With PBEsol, we obtain for Pb2MnTaSi2 in C2/m, no. 12 a mean distance from the Ta site to its 10 nearest neighbours of 2.826 Å.